Simulation summary

We ran r²SCAN+D4 on trigonal AlTeBr3Cl4 (space group P3) and found that its ΔHf is -1.05 eV atom⁻¹.
We ran r2SCAN on cubic K3VSe4 (space group I-43m) and found that its ΔHf is -1.22 eV atom⁻¹.